Relaxed structures from a DFT study of the reaction O-H* + O-Si(SiCl3)Cl2* → (O)2Si(SiCl3)Cl* + HCl (later ligand exchange; following O-H* + Si2Cl6 → O-Si(SiCl3)Cl2* + HCl; the grafted Si is bonded to two O and one OH of the surface; SiCl3 = trichlorosilyl) on hydroxylated monoclinic HfO2(001), with 7.6 bridging OH per nm²

They can include metastable forms, forms that only their symmetry keeps from distorting, and reference structures, such as a clean host or a free molecule. Many lattices were held, and may come from another functional. Learned potentials proposed many of the starting structures, and made any amorphous part.

A slab (5 Cl, 15 H, 32 Hf, 72 O and 2 Si atoms), relaxed in r2SCAN+rVV10 with the first 36 atoms held:
126
Lattice="10.179 0 0 0 10.3684 0 0 0 27.5" pbc="T T F"
H 3.292 1.962 6
H 8.381 1.962 6.001
H 3.289 7.146 6
H 8.379 7.145 6
O 3.831 1.323 6.473
O 8.92 1.323 6.473
O 3.829 6.508 6.472
O 8.919 6.507 6.472
H 0.565 0.193 6.641
H 5.654 0.192 6.641
H 0.564 5.377 6.64
H 5.653 5.374 6.643
O 4.339 3.886 6.775
O 9.429 3.885 6.775
O 4.34 9.069 6.774
O 9.429 9.069 6.774
O 1.188 0.791 7.1
O 6.277 0.791 7.099
O 1.187 5.975 7.099
O 6.276 5.973 7.1
Hf 2.993 4.966 7.691
Hf 8.083 4.966 7.691
Hf 2.994 10.15 7.691
Hf 8.083 10.15 7.691
Hf 5.069 2.405 7.925
Hf 10.159 2.406 7.924
Hf 5.069 7.59 7.924
Hf 10.158 7.59 7.924
O 1.733 3.438 8.218
O 6.823 3.437 8.218
O 1.733 8.621 8.218
O 6.823 8.621 8.218
O 3.591 1.225 9.029
O 8.681 1.225 9.029
O 3.591 6.409 9.028
O 8.681 6.409 9.028
O 4.032 3.887 9.315
O 9.122 3.886 9.31
O 4.033 9.071 9.303
O 9.123 9.07 9.304
O 0.816 1.642 9.824
O 5.902 1.649 9.826
O 0.817 6.821 9.82
O 5.9 6.83 9.836
Hf 2.463 2.769 10.199
Hf 7.548 2.778 10.201
Hf 2.462 7.954 10.19
Hf 7.553 7.959 10.195
Hf 4.699 0.218 10.646
Hf 9.783 0.219 10.649
Hf 9.787 5.401 10.649
Hf 4.704 5.398 10.662
O 1.295 4.253 10.949
O 1.287 9.437 10.94
O 6.386 9.447 10.935
O 6.39 4.261 10.955
O 3.13 1.327 11.592
O 8.216 1.334 11.595
O 3.13 6.515 11.595
O 8.219 6.51 11.595
O 3.615 3.841 11.891
O 8.713 3.847 11.88
O 3.615 9.032 11.852
O 8.704 9.025 11.86
O 0.36 0.915 12.512
O 5.454 0.903 12.515
O 0.374 6.096 12.504
O 5.444 6.077 12.542
Hf 2.046 4.943 12.814
Hf 7.158 4.953 12.845
Hf 2.047 10.14 12.8
Hf 7.148 10.135 12.81
Hf 4.28 7.598 13.239
Hf 4.296 2.383 13.275
Hf 9.361 2.401 13.268
Hf 9.345 7.559 13.255
O 0.867 3.504 13.633
O 5.959 3.505 13.627
O 0.839 8.696 13.625
O 5.944 8.691 13.602
O 2.709 1.269 14.155
O 7.801 1.286 14.162
O 2.715 6.465 14.162
O 7.791 6.476 14.167
O 3.15 9.127 14.403
O 8.255 9.138 14.419
O 3.187 3.926 14.483
O 8.288 3.961 14.47
O 4.998 1.732 15.23
O 10.096 1.699 15.216
O 10.078 6.896 15.181
O 4.955 6.962 15.235
Hf 1.626 2.72 15.526
Hf 6.778 2.745 15.533
Hf 1.618 7.934 15.462
Hf 6.758 7.934 15.524
Hf 3.812 5.395 15.716
Hf 3.754 0.191 15.774
Hf 8.821 0.191 15.801
Hf 8.861 5.391 15.923
O 5.539 4.38 16.3
O 0.474 9.547 16.309
O 5.574 9.589 16.305
O 0.567 4.319 16.414
O 2.197 6.246 16.645
O 7.31 6.383 16.646
O 7.412 1.223 16.685
O 2.451 1.32 16.71
H 6.178 5.038 16.69
H 6.204 10.235 16.706
H 1.082 10.125 16.81
O 2.936 8.868 16.859
O 8.031 8.951 16.945
O 7.984 3.779 16.982
O 2.88 3.957 17.113
H 8.531 8.367 17.526
H 8.414 3.196 17.623
Si 1.503 5.046 17.723
H 3.341 3.416 17.776
H 3.053 8.543 17.76
Cl 9.885 6.327 18.233
Cl 9.904 1.847 18.731
Cl 2.795 5.948 19.318
Si 0.982 3.425 19.403
Cl 2.718 2.432 19.952
Cl 0.075 4.083 21.102

A slab (5 Cl, 15 H, 32 Hf, 72 O and 2 Si atoms), relaxed in r2SCAN+rVV10 with the first 36 atoms held:
126
Lattice="10.179 0 0 0 10.3684 0 0 0 27.5" pbc="T T F"
H 3.292 1.962 6
H 8.381 1.962 6.001
H 3.289 7.146 6
H 8.379 7.145 6
O 3.831 1.323 6.473
O 8.92 1.324 6.473
O 3.829 6.508 6.472
O 8.919 6.507 6.472
H 0.565 0.193 6.641
H 5.654 0.192 6.641
H 0.564 5.377 6.64
H 5.653 5.374 6.643
O 4.339 3.886 6.775
O 9.429 3.885 6.775
O 4.34 9.07 6.774
O 9.429 9.07 6.774
O 1.188 0.791 7.1
O 6.277 0.791 7.099
O 1.187 5.975 7.099
O 6.276 5.973 7.1
Hf 2.993 4.966 7.691
Hf 8.083 4.966 7.691
Hf 2.994 10.15 7.691
Hf 8.083 10.15 7.691
Hf 5.069 2.406 7.925
Hf 10.158 2.406 7.924
Hf 5.069 7.59 7.924
Hf 10.158 7.59 7.924
O 1.733 3.438 8.218
O 6.823 3.437 8.218
O 1.733 8.621 8.218
O 6.823 8.621 8.218
O 3.591 1.225 9.029
O 8.681 1.225 9.029
O 3.592 6.409 9.028
O 8.681 6.409 9.028
O 4.036 3.887 9.308
O 9.121 3.887 9.318
O 4.035 9.07 9.301
O 9.123 9.071 9.301
O 5.903 1.646 9.827
O 0.812 1.652 9.828
O 0.808 6.833 9.838
O 5.906 6.825 9.826
Hf 2.46 2.778 10.197
Hf 7.55 2.772 10.202
Hf 2.465 7.956 10.191
Hf 7.553 7.955 10.191
Hf 4.693 0.217 10.646
Hf 9.786 0.219 10.643
Hf 4.705 5.399 10.652
Hf 9.791 5.399 10.662
O 1.306 4.271 10.939
O 1.298 9.45 10.925
O 6.379 9.439 10.936
O 6.394 4.26 10.955
O 3.126 1.333 11.593
O 8.217 1.33 11.593
O 3.135 6.509 11.592
O 8.214 6.514 11.607
O 8.703 9.028 11.846
O 3.628 3.842 11.871
O 8.708 3.845 11.901
O 3.613 9.024 11.851
O 0.354 0.896 12.515
O 5.446 0.906 12.513
O 0.352 6.072 12.541
O 5.462 6.085 12.521
Hf 2.066 4.947 12.831
Hf 7.146 4.946 12.835
Hf 2.05 10.13 12.798
Hf 7.142 10.143 12.794
Hf 4.256 7.563 13.248
Hf 9.359 7.588 13.242
Hf 4.274 2.398 13.257
Hf 9.389 2.391 13.278
O 0.895 3.473 13.59
O 5.977 3.478 13.614
O 0.845 8.686 13.59
O 5.93 8.701 13.621
O 2.719 1.274 14.154
O 7.795 1.275 14.159
O 2.699 6.469 14.156
O 7.791 6.466 14.199
O 3.201 3.955 14.45
O 3.153 9.13 14.4
O 8.242 9.129 14.394
O 8.291 3.947 14.519
O 5.009 1.698 15.226
O 10.108 1.723 15.218
O 4.96 6.942 15.194
O 10.032 6.968 15.224
Hf 1.712 2.725 15.515
Hf 6.717 2.726 15.511
Hf 1.654 7.94 15.513
Hf 6.702 7.941 15.464
Hf 3.735 0.173 15.779
Hf 8.853 0.194 15.756
Hf 8.902 5.43 15.798
Hf 3.735 5.412 15.878
O 0.464 4.341 16.218
O 5.622 4.375 16.305
O 0.495 9.599 16.298
O 5.565 9.567 16.328
O 2.184 6.389 16.63
O 2.363 1.221 16.694
O 7.567 1.333 16.715
H 1.08 4.981 16.662
O 7.238 6.271 16.699
H 1.128 10.24 16.702
O 8.035 8.89 16.836
H 6.194 10.183 16.754
O 2.947 8.941 16.929
O 2.904 3.787 16.962
O 7.881 3.942 17.132
H 3.459 8.342 17.485
H 3.372 3.297 17.649
H 8.21 3.254 17.729
Si 6.456 4.996 17.68
H 7.985 8.734 17.79
Cl 4.685 6.296 18.224
Cl 9.713 6.176 18.494
Cl 5.712 3.327 18.947
Si 7.791 5.955 19.412
Cl 7.309 7.913 19.901
Cl 8.182 5 21.17

A slab (5 Cl, 15 H, 32 Hf, 72 O and 2 Si atoms), relaxed in r2SCAN+rVV10 with the first 36 atoms held:
126
Lattice="10.179 0 0 0 10.3684 0 0 0 27.5" pbc="T T F"
H 3.292 1.962 6
H 8.381 1.962 6.001
H 3.289 7.146 6
H 8.379 7.145 6
O 3.831 1.323 6.473
O 8.92 1.324 6.473
O 3.829 6.508 6.472
O 8.919 6.507 6.472
H 0.565 0.193 6.641
H 5.654 0.192 6.641
H 0.564 5.377 6.64
H 5.653 5.374 6.643
O 4.339 3.886 6.775
O 9.429 3.885 6.775
O 4.34 9.07 6.774
O 9.429 9.07 6.774
O 1.188 0.791 7.1
O 6.277 0.791 7.099
O 1.187 5.975 7.099
O 6.276 5.973 7.1
Hf 2.993 4.966 7.691
Hf 8.083 4.966 7.691
Hf 2.994 10.15 7.691
Hf 8.083 10.15 7.691
Hf 5.069 2.406 7.925
Hf 10.158 2.406 7.924
Hf 5.069 7.59 7.924
Hf 10.158 7.59 7.924
O 1.733 3.438 8.218
O 6.823 3.437 8.218
O 1.733 8.621 8.218
O 6.823 8.621 8.218
O 3.591 1.225 9.029
O 8.681 1.225 9.029
O 3.592 6.409 9.028
O 8.681 6.409 9.028
O 4.036 3.887 9.308
O 9.12 3.887 9.318
O 4.035 9.07 9.301
O 9.122 9.071 9.301
O 5.904 1.645 9.827
O 0.812 1.651 9.827
O 0.808 6.832 9.836
O 5.906 6.824 9.825
Hf 2.46 2.778 10.197
Hf 7.55 2.772 10.203
Hf 2.465 7.956 10.192
Hf 7.553 7.955 10.192
Hf 4.693 0.217 10.647
Hf 9.786 0.22 10.644
Hf 4.705 5.399 10.651
Hf 9.792 5.399 10.662
O 1.305 4.269 10.94
O 1.297 9.449 10.926
O 6.378 9.438 10.937
O 6.394 4.26 10.955
O 3.126 1.333 11.592
O 8.217 1.33 11.593
O 3.135 6.509 11.591
O 8.214 6.514 11.607
O 8.703 9.028 11.848
O 3.627 3.843 11.871
O 8.708 3.846 11.902
O 3.613 9.024 11.851
O 0.356 0.899 12.512
O 5.447 0.906 12.512
O 0.354 6.074 12.539
O 5.463 6.086 12.52
Hf 2.066 4.947 12.831
Hf 7.146 4.946 12.835
Hf 2.05 10.13 12.798
Hf 7.141 10.142 12.796
Hf 4.256 7.563 13.249
Hf 9.359 7.588 13.243
Hf 4.275 2.398 13.258
Hf 9.389 2.39 13.279
O 0.892 3.477 13.595
O 5.977 3.478 13.614
O 0.843 8.688 13.591
O 5.929 8.701 13.622
O 2.72 1.274 14.153
O 7.795 1.274 14.159
O 2.699 6.469 14.156
O 7.792 6.466 14.2
O 3.153 9.129 14.399
O 8.242 9.128 14.397
O 8.291 3.946 14.52
O 3.201 3.953 14.451
O 5.011 1.697 15.224
O 10.111 1.716 15.214
O 4.961 6.939 15.192
O 10.034 6.963 15.222
Hf 1.713 2.722 15.515
Hf 6.718 2.726 15.511
Hf 1.655 7.94 15.514
Hf 6.702 7.938 15.465
Hf 3.737 0.173 15.778
Hf 8.854 0.193 15.759
Hf 8.903 5.428 15.801
Hf 3.734 5.413 15.88
O 0.458 4.326 16.228
O 5.621 4.373 16.307
O 0.492 9.594 16.305
O 5.565 9.565 16.328
O 2.189 6.395 16.632
O 2.367 1.221 16.694
O 7.571 1.336 16.716
H 1.069 4.947 16.697
O 7.239 6.269 16.7
H 1.125 10.229 16.716
O 8.032 8.889 16.84
H 6.192 10.174 16.764
O 2.948 8.944 16.928
O 2.899 3.79 16.965
O 7.88 3.94 17.132
H 3.458 8.346 17.487
H 3.369 3.298 17.65
H 8.207 3.248 17.727
Si 6.456 4.994 17.681
H 7.989 8.728 17.793
Cl 4.688 6.297 18.224
Cl 9.717 6.173 18.491
Cl 5.708 3.322 18.946
Si 7.797 5.938 19.417
Cl 7.317 7.891 19.927
Cl 8.202 4.959 21.159

A slab (5 Cl, 15 H, 32 Hf, 72 O and 2 Si atoms), relaxed in r2SCAN+rVV10 with the first 36 atoms held:
126
Lattice="10.179 0 0 0 10.3684 0 0 0 27.5" pbc="T T F"
H 3.292 1.962 6
H 8.381 1.962 6.001
H 3.289 7.146 6
H 8.379 7.145 6
O 3.831 1.323 6.473
O 8.92 1.324 6.473
O 3.829 6.508 6.472
O 8.919 6.507 6.472
H 0.565 0.193 6.641
H 5.654 0.192 6.641
H 0.564 5.377 6.64
H 5.653 5.374 6.643
O 4.339 3.886 6.775
O 9.429 3.885 6.775
O 4.34 9.07 6.774
O 9.429 9.07 6.774
O 1.188 0.791 7.1
O 6.277 0.791 7.099
O 1.187 5.975 7.099
O 6.276 5.973 7.1
Hf 2.993 4.966 7.691
Hf 8.083 4.966 7.691
Hf 2.994 10.15 7.691
Hf 8.083 10.15 7.691
Hf 5.069 2.406 7.925
Hf 10.158 2.406 7.924
Hf 5.069 7.59 7.924
Hf 10.158 7.59 7.924
O 1.733 3.438 8.218
O 6.823 3.437 8.218
O 1.733 8.621 8.218
O 6.823 8.621 8.218
O 3.591 1.225 9.029
O 8.681 1.225 9.029
O 3.592 6.409 9.028
O 8.681 6.409 9.028
O 4.033 3.884 9.306
O 9.122 3.888 9.312
O 4.031 9.068 9.309
O 9.127 9.07 9.301
O 0.815 1.648 9.825
O 5.907 1.638 9.82
O 0.809 6.832 9.836
O 5.909 6.82 9.814
Hf 2.46 2.78 10.2
Hf 7.553 2.768 10.194
Hf 2.458 7.962 10.202
Hf 7.553 7.953 10.187
Hf 4.691 0.221 10.647
Hf 9.804 0.212 10.648
Hf 4.694 5.406 10.646
Hf 9.789 5.398 10.66
O 6.376 4.25 10.942
O 1.298 4.266 10.947
O 6.377 9.436 10.932
O 1.309 9.445 10.953
O 3.126 1.333 11.598
O 8.226 1.321 11.592
O 3.124 6.517 11.604
O 8.218 6.519 11.598
O 8.709 9.028 11.846
O 8.694 3.842 11.876
O 3.617 3.851 11.867
O 3.622 9.031 11.884
O 0.374 0.895 12.515
O 5.458 0.922 12.496
O 0.355 6.083 12.541
O 5.462 6.108 12.487
Hf 7.125 4.945 12.802
Hf 2.067 4.956 12.833
Hf 7.13 10.131 12.786
Hf 2.085 10.143 12.85
Hf 9.375 7.601 13.239
Hf 4.269 2.397 13.259
Hf 9.373 2.369 13.252
Hf 4.252 7.562 13.271
O 0.844 3.515 13.601
O 5.939 3.535 13.641
O 0.869 8.689 13.616
O 5.942 8.668 13.607
O 2.716 1.313 14.173
O 7.759 1.261 14.152
O 7.813 6.439 14.178
O 2.699 6.484 14.187
O 3.177 3.98 14.444
O 8.243 9.118 14.383
O 8.273 3.907 14.464
O 3.192 9.153 14.488
O 5.003 1.713 15.162
O 10.061 1.72 15.173
O 5.045 6.804 15.164
O 10.042 6.962 15.24
Hf 6.721 7.936 15.431
Hf 1.656 2.733 15.497
Hf 6.716 2.676 15.501
Hf 1.674 7.957 15.529
Hf 8.943 5.358 15.687
Hf 8.831 0.187 15.766
Hf 3.718 5.389 15.903
Hf 3.74 0.268 15.96
O 5.613 9.508 16.174
O 0.469 4.388 16.289
O 0.433 9.567 16.323
O 5.617 4.279 16.477
O 2.108 1.174 16.636
H 1.118 5.085 16.632
H 1.079 10.29 16.6
O 7.646 1.406 16.728
O 2.165 6.343 16.651
O 7.406 6.29 16.765
O 2.932 3.713 16.945
O 2.947 8.908 16.933
O 7.981 8.903 16.895
H 6.009 9.889 16.979
O 7.959 3.963 17.072
H 3.404 3.095 17.529
H 8.288 3.217 17.605
Si 6.544 5.104 17.57
H 8.461 8.4 17.559
H 2.899 8.789 17.885
Cl 4.655 1.108 18.18
Cl 4.816 6.379 18.186
Si 7.293 4.777 19.769
Cl 9.049 5.867 19.768
Cl 7.793 2.818 20.077
Cl 6.139 5.411 21.306

A slab (5 Cl, 15 H, 32 Hf, 72 O and 2 Si atoms), relaxed in r2SCAN+rVV10 with the first 36 atoms held:
126
Lattice="10.179 0 0 0 10.3684 0 0 0 27.5" pbc="T T F"
H 3.292 1.962 6
H 8.381 1.962 6.001
H 3.289 7.146 6
H 8.379 7.145 6
O 3.831 1.323 6.473
O 8.92 1.324 6.473
O 3.829 6.508 6.472
O 8.919 6.507 6.472
H 0.565 0.193 6.641
H 5.654 0.192 6.641
H 0.564 5.377 6.64
H 5.653 5.374 6.643
O 4.339 3.886 6.775
O 9.429 3.885 6.775
O 4.34 9.07 6.774
O 9.429 9.07 6.774
O 1.188 0.791 7.1
O 6.277 0.791 7.099
O 1.187 5.975 7.099
O 6.276 5.973 7.1
Hf 2.993 4.966 7.691
Hf 8.083 4.966 7.691
Hf 2.994 10.15 7.691
Hf 8.083 10.15 7.691
Hf 5.069 2.406 7.925
Hf 10.158 2.406 7.924
Hf 5.069 7.59 7.924
Hf 10.158 7.59 7.924
O 1.733 3.438 8.218
O 6.823 3.437 8.218
O 1.733 8.621 8.218
O 6.823 8.621 8.218
O 3.591 1.225 9.029
O 8.681 1.225 9.029
O 3.592 6.409 9.028
O 8.681 6.409 9.028
O 4.033 3.884 9.306
O 9.122 3.887 9.313
O 4.031 9.068 9.309
O 9.127 9.07 9.302
O 0.815 1.649 9.826
O 5.907 1.639 9.82
O 0.809 6.832 9.836
O 5.909 6.82 9.815
Hf 2.46 2.78 10.2
Hf 7.553 2.767 10.195
Hf 2.458 7.963 10.201
Hf 7.553 7.953 10.188
Hf 4.691 0.221 10.647
Hf 9.803 0.213 10.649
Hf 4.695 5.405 10.645
Hf 9.789 5.399 10.66
O 6.377 4.25 10.943
O 1.297 4.265 10.947
O 6.378 9.437 10.931
O 1.309 9.448 10.951
O 3.127 1.333 11.6
O 8.226 1.323 11.592
O 3.124 6.517 11.603
O 8.218 6.519 11.602
O 8.71 9.03 11.848
O 8.694 3.845 11.88
O 3.617 3.85 11.867
O 3.622 9.032 11.881
O 0.373 0.897 12.518
O 5.458 0.919 12.496
O 0.357 6.084 12.535
O 5.46 6.104 12.488
Hf 7.121 4.941 12.806
Hf 2.069 4.958 12.832
Hf 2.084 10.144 12.849
Hf 7.131 10.13 12.787
Hf 9.374 7.598 13.238
Hf 4.269 2.395 13.26
Hf 9.376 2.374 13.253
Hf 4.252 7.563 13.267
O 0.844 3.523 13.605
O 5.944 3.523 13.638
O 0.868 8.687 13.607
O 5.947 8.664 13.602
O 2.713 1.315 14.176
O 7.766 1.259 14.151
O 7.806 6.437 14.185
O 2.701 6.485 14.184
O 3.179 3.98 14.444
O 8.245 9.112 14.391
O 8.27 3.906 14.474
O 3.189 9.156 14.482
O 5.008 1.702 15.159
O 10.06 1.735 15.178
O 5.044 6.806 15.157
O 10.048 6.951 15.223
Hf 6.717 7.932 15.431
Hf 1.656 2.743 15.502
Hf 6.722 2.66 15.504
Hf 1.67 7.959 15.523
Hf 8.939 5.364 15.69
Hf 8.846 0.186 15.758
Hf 3.717 5.395 15.9
Hf 3.735 0.268 15.958
O 5.593 9.496 16.172
O 0.461 4.394 16.303
O 0.455 9.584 16.298
O 5.614 4.278 16.446
O 2.114 1.188 16.644
H 1.119 5.098 16.626
O 2.158 6.344 16.647
H 1.098 10.306 16.584
O 7.638 1.376 16.728
O 7.408 6.28 16.795
O 8.018 8.876 16.849
O 2.944 8.907 16.927
H 6.021 9.949 16.919
O 2.934 3.723 16.95
O 7.946 3.956 17.085
H 3.405 3.106 17.534
Si 6.543 5.071 17.557
H 8.319 3.298 17.695
H 8.069 8.652 17.782
H 2.939 8.746 17.874
Cl 4.675 1.108 18.174
Cl 4.819 6.427 18.157
Si 6.814 4.613 19.839
Cl 8.282 3.195 20.121
Cl 7.466 6.348 20.71
Cl 5.135 3.967 20.767

A slab (5 Cl, 15 H, 32 Hf, 72 O and 2 Si atoms), relaxed in r2SCAN+rVV10 with the first 36 atoms held:
126
Lattice="10.179 0 0 0 10.3684 0 0 0 27.5" pbc="T T F"
H 3.292 1.962 6
H 8.381 1.962 6.001
H 3.289 7.146 6
H 8.379 7.145 6
O 3.831 1.323 6.473
O 8.92 1.324 6.473
O 3.829 6.508 6.472
O 8.919 6.507 6.472
H 0.565 0.193 6.641
H 5.654 0.192 6.641
H 0.564 5.377 6.64
H 5.653 5.374 6.643
O 4.339 3.886 6.775
O 9.429 3.885 6.775
O 4.34 9.07 6.774
O 9.429 9.07 6.774
O 1.188 0.791 7.1
O 6.277 0.791 7.099
O 1.187 5.975 7.099
O 6.276 5.973 7.1
Hf 2.993 4.966 7.691
Hf 8.083 4.966 7.691
Hf 2.994 10.15 7.691
Hf 8.083 10.15 7.691
Hf 5.069 2.406 7.925
Hf 10.158 2.406 7.924
Hf 5.069 7.59 7.924
Hf 10.158 7.59 7.924
O 1.733 3.438 8.218
O 6.823 3.437 8.218
O 1.733 8.621 8.218
O 6.823 8.621 8.218
O 3.591 1.225 9.029
O 8.681 1.225 9.029
O 3.592 6.409 9.028
O 8.681 6.409 9.028
O 4.037 3.885 9.311
O 9.117 3.886 9.32
O 4.035 9.07 9.3
O 9.122 9.069 9.299
O 0.816 1.646 9.817
O 5.907 1.64 9.82
O 0.811 6.826 9.83
O 5.911 6.817 9.82
Hf 2.46 2.777 10.197
Hf 7.546 2.774 10.206
Hf 2.465 7.954 10.189
Hf 7.553 7.955 10.191
Hf 4.689 0.22 10.645
Hf 9.786 0.223 10.641
Hf 4.713 5.397 10.656
Hf 9.79 5.399 10.661
O 1.297 4.259 10.947
O 1.292 9.444 10.924
O 6.37 9.432 10.94
O 6.392 4.249 10.977
O 3.129 1.335 11.589
O 8.214 1.331 11.595
O 3.139 6.506 11.591
O 8.214 6.515 11.613
O 8.699 9.032 11.84
O 3.625 3.846 11.88
O 8.709 3.85 11.912
O 3.609 9.023 11.85
O 0.366 0.922 12.493
O 5.455 0.927 12.501
O 0.364 6.089 12.521
O 5.478 6.098 12.513
Hf 2.057 4.941 12.832
Hf 2.047 10.132 12.792
Hf 7.137 10.146 12.786
Hf 7.162 4.955 12.863
Hf 4.246 7.548 13.242
Hf 9.362 7.588 13.24
Hf 4.283 2.406 13.264
Hf 9.384 2.392 13.285
O 0.874 3.489 13.617
O 0.826 8.725 13.603
O 5.902 8.716 13.627
O 5.963 3.517 13.654
O 2.73 1.266 14.146
O 7.789 1.282 14.162
O 2.689 6.459 14.151
O 7.797 6.486 14.227
O 3.152 9.116 14.402
O 8.223 9.143 14.376
O 3.187 3.936 14.465
O 8.3 3.958 14.546
O 5.028 1.687 15.21
O 10.118 1.656 15.198
O 4.969 6.883 15.175
O 10.071 6.957 15.17
Hf 6.681 7.945 15.44
Hf 1.704 2.695 15.506
Hf 6.761 2.693 15.5
Hf 1.66 7.956 15.523
Hf 3.758 0.168 15.765
Hf 8.848 0.156 15.772
Hf 3.684 5.409 15.888
Hf 8.967 5.473 15.882
O 0.416 4.223 16.261
O 5.588 9.565 16.321
O 0.473 9.567 16.36
O 5.509 4.23 16.455
O 2.227 6.441 16.633
O 2.407 1.229 16.695
O 7.537 1.276 16.717
O 7.173 6.265 16.7
O 8.036 8.824 16.847
H 6.212 10.146 16.803
H 1.108 10.182 16.79
O 2.958 8.973 16.938
O 2.808 3.807 17.004
H 0.911 4.67 16.976
O 7.821 3.916 17.086
Si 6.44 5.055 17.544
H 8.505 8.274 17.497
H 3.437 8.355 17.503
H 3.295 3.238 17.608
H 8.27 3.421 17.794
Cl 9.607 6.237 18.217
Cl 4.696 6.365 18.222
Si 6.57 4.367 19.779
Cl 8.204 3.144 20.087
Cl 4.909 3.185 20.052
Cl 6.613 5.837 21.168

A slab (4 Cl, 14 H, 32 Hf, 72 O and 2 Si atoms), relaxed in r2SCAN+rVV10 with the first 36 atoms held:
124
Lattice="10.179 0 0 0 10.3684 0 0 0 27.5" pbc="T T F"
H 3.292 1.962 6
H 8.381 1.962 6.001
H 3.289 7.146 6
H 8.379 7.145 6
O 3.831 1.323 6.473
O 8.92 1.323 6.473
O 3.829 6.508 6.472
O 8.919 6.507 6.472
H 0.565 0.193 6.641
H 5.654 0.192 6.641
H 0.564 5.377 6.64
H 5.653 5.374 6.643
O 4.339 3.886 6.775
O 9.429 3.885 6.775
O 4.34 9.069 6.774
O 9.429 9.069 6.774
O 1.188 0.791 7.1
O 6.277 0.791 7.099
O 1.187 5.975 7.099
O 6.276 5.973 7.1
Hf 2.993 4.966 7.691
Hf 8.083 4.966 7.691
Hf 2.994 10.15 7.691
Hf 8.083 10.15 7.691
Hf 5.069 2.405 7.925
Hf 10.159 2.406 7.924
Hf 5.069 7.59 7.924
Hf 10.158 7.59 7.924
O 1.733 3.438 8.218
O 6.823 3.437 8.218
O 1.733 8.621 8.218
O 6.823 8.621 8.218
O 3.591 1.225 9.029
O 8.681 1.225 9.029
O 3.591 6.409 9.028
O 8.681 6.409 9.028
O 4.032 3.886 9.311
O 9.125 3.89 9.305
O 4.035 9.072 9.303
O 9.121 9.069 9.304
O 5.906 1.64 9.823
O 0.809 1.653 9.833
O 0.808 6.836 9.839
O 5.906 6.822 9.822
Hf 2.459 2.778 10.203
Hf 7.555 2.771 10.191
Hf 2.466 7.958 10.194
Hf 7.55 7.955 10.193
Hf 4.691 0.223 10.65
Hf 9.789 0.212 10.644
Hf 4.694 5.403 10.65
Hf 9.794 5.398 10.66
O 1.31 4.276 10.944
O 6.379 4.252 10.944
O 1.303 9.449 10.926
O 6.374 9.437 10.943
O 3.124 1.333 11.597
O 8.219 1.323 11.585
O 3.124 6.511 11.601
O 8.213 6.513 11.608
O 3.626 3.848 11.885
O 8.706 3.834 11.851
O 3.619 9.023 11.855
O 8.698 9.025 11.856
O 0.359 0.883 12.514
O 5.45 0.924 12.514
O 5.461 6.102 12.503
O 0.339 6.063 12.557
Hf 7.137 4.945 12.797
Hf 2.069 4.954 12.842
Hf 2.061 10.134 12.8
Hf 7.137 10.147 12.794
Hf 9.397 2.391 13.243
Hf 4.278 2.411 13.286
Hf 4.257 7.563 13.26
Hf 9.352 7.585 13.261
O 0.9 3.47 13.584
O 5.962 3.515 13.638
O 0.837 8.687 13.588
O 5.923 8.713 13.636
O 7.808 1.285 14.145
O 2.71 1.286 14.164
O 2.697 6.484 14.178
O 7.752 6.452 14.21
O 8.316 3.929 14.391
O 3.149 9.139 14.401
O 8.232 9.135 14.408
O 3.188 3.973 14.477
O 5.009 1.716 15.234
O 10.082 1.76 15.231
O 4.994 6.906 15.193
O 9.999 6.989 15.242
Hf 1.693 2.748 15.53
Hf 6.772 2.722 15.507
Hf 1.621 7.961 15.513
Hf 6.701 7.97 15.478
Hf 8.881 5.341 15.712
Hf 3.734 0.19 15.779
Hf 8.847 0.21 15.758
Hf 3.7 5.442 15.922
O 0.47 4.422 16.208
O 0.494 9.628 16.304
O 5.569 9.585 16.32
O 5.513 4.313 16.378
H 1.091 5.119 16.584
O 2.127 6.405 16.646
O 2.368 1.248 16.702
O 7.462 1.243 16.686
H 1.129 10.267 16.708
H 6.209 10.255 16.666
O 7.34 6.356 16.819
O 8.054 8.898 16.848
O 7.843 3.98 16.91
O 2.945 8.947 16.917
O 2.842 3.821 16.999
Si 6.582 5.001 17.445
H 3.441 8.351 17.494
H 3.316 3.281 17.64
H 7.981 8.78 17.799
Cl 4.713 6.407 18.183
Cl 5.086 2.69 19.514
Si 6.557 4.146 19.623
Cl 8.31 3.205 20.08
Cl 6.125 5.393 21.171
